Calculated properties

Q: What does r2SCAN+rVV10 give for Sr2Ag2BiSb (space group P-6m2)?
A: The ΔHf is -0.79 eV/atom.

Task: estimate the r2SCAN result for CaLaPtAu (space group F-43m, no. 216).
Answer: theoretical band gap in the presence of spin-orbit coupling 0.00 eV

Q: What does r2SCAN give for VAsTe (space group Immm, no. 71)?
A: The theoretical band gap in the presence of spin-orbit coupling is 0.00 eV.

Task: estimate the r2SCAN result for Ca3LaB24 (space group Cmmm).
Answer: ε2 at 0.5 eV excluding the intraband (Drude) term 9.3, ε2 at 0.75 eV excluding the intraband (Drude) term 1.8, ε2 at 1 eV excluding the intraband (Drude) term 0.54, ε2 at 1.25 eV excluding the intraband (Drude) term 0.24, ε2 at 1.5 eV excluding the intraband (Drude) term 0.17 and ε2 at 2 eV excluding the intraband (Drude) term 0.46

Q: What does r2SCAN give for NiSc2N2 (space group I4/mmm, no. 139)?
A: The ΔHf is -1.61 eV/atom.

Q: What does r2SCAN give for NbMn3Pd12 (space group P4/mmm)?
A: The main component Vzz of the EFG tensor at Nb is -0.92 ×10²¹ V/m², the asymmetry parameter of the electric field gradient at Nb is 0.00, the Nb NQCC (absolute value) is 7.11 MHz and the highest-frequency Nb NQR line is 1.19 MHz.

Q: What does r2SCAN+rVV10 give for SrLa4Se5 (space group C2/m, no. 12)?
A: The elastic modulus c44 is 30.7 GPa, the elastic modulus c55 is 45.2 GPa, the elastic modulus c66 is 66.6 GPa, the elastic modulus c15 is -10.1 GPa, the elastic modulus c25 is -21.6 GPa and the elastic modulus c35 is 29.9 GPa.

Task: estimate the r2SCAN result for ScZrIn3 (space group P21/c, no. 14).
Answer: occupation n_3d per Sc atom 1.9, centre of gravity of the occupied Sc 3d states with respect to the Fermi energy -1.29 eV, occupation n_4d per Zr atom 3.2, centre of gravity of the occupied Zr 4d states with respect to the Fermi energy -1.42 eV, occupation n_5s per In atom 1.1 and centre of gravity of the occupied In 5s states with respect to the Fermi energy -5.61 eV

Q: What does r2SCAN+U give for CuNiCr2O8 (space group C2/m, no. 12)?
A: The occupation n_2p per O atom is 4.7 and the occupied O 2p band centre relative to the VBM is -3.05 eV.

Q: What does r2SCAN give for Y8Si3PS4 (space group R-3m, no. 166)?
A: The ε2 at 0.5 eV excluding the intraband (Drude) term is 5.3, the ε2 at 0.75 eV excluding the intraband (Drude) term is 6.9, the ε2 at 1 eV excluding the intraband (Drude) term is 7.8, the ε2 at 1.25 eV excluding the intraband (Drude) term is 11, the ε2 at 1.5 eV excluding the intraband (Drude) term is 11 and the ε2 at 2 eV excluding the intraband (Drude) term is 9.8.

Task: estimate the r2SCAN result for Ti2GaAl2 (space group P4/m, no. 83) (remark: metallic, and in good metals electrons carry most of the heat).
Answer: bulk modulus divided by modulus of rigidity 1.40, speed of sound (longitudinal) 7.08 km s⁻¹, sound velocity vT (shear mode) 4.28 km s⁻¹, average speed of sound 4.73 km s⁻¹, Debye temperature θD 562 K and lower limit of lattice thermal conductivity 1.4 W m⁻¹ K⁻¹

Task: estimate the r2SCAN result for the Mössbauer signal from 99Ru nuclei in MnFeRuGe (space group F-43m, no. 216).
Answer: ruthenium isomer shift referenced to metallic ruthenium -0.33 mm/s, quadrupolar coupling constant at the Ru nucleus 0.06 mm/s, main component Vzz of the EFG tensor at Ru 0.78 ×10²¹ V/m² and asymmetry parameter of the electric field gradient at Ru 0.00